Calculations on the point defect Br_S (next to 1 Mo and 2 Nb) in NbWMo2S8 (niobium tungsten molybdenum sulfide) (space group No. 25) (1 in 16) with MACE-MPA-0 (machine-learned potential) (remark: doubtful: it includes the strain energy of another functional's geometry) yield a substitution energy of 0.32 eV.
Calculations on the (11-20) surface of Ag2LiCl2Br (space group P3m1) (7.7 Å film) with DFT-PBEsol yield an ionization potential of 6.21 eV.